{"compound": "cubic InP", "space_group": "F4̄3m", "system": "point defect Zr(In), defect charge of +1", "method": "r²SCAN", "displacement of Zr from the lattice site [Å]": 0.01}
{"compound": "C", "space_group": "Fd3̄m", "system": "point defect Zr(C), electrically neutral", "method": "r²SCAN", "displacement of Zr from the lattice site [Å]": 0.44}
{"compound": "zinc-blende AlAs", "space_group": "F4̄3m", "system": "point defect Zr(Al), defect charge of +1", "method": "r²SCAN", "displacement of Zr from the lattice site [Å]": 0.00}
{"compound": "4H-SiC", "system": "point defect Zr(C), 4H structure, zirconium off-center at the quasicubic carbon site, in the +2 charge state", "method": "r²SCAN", "displacement of Zr from the lattice site [Å]": 0.96}
{"compound": "ZnInGaO₄", "space_group": "R3m", "system": "point defect Zr(Ga), ordered host, defect in charge state +1", "method": "r²SCAN", "displacement of Zr from the lattice site [Å]": 0.02}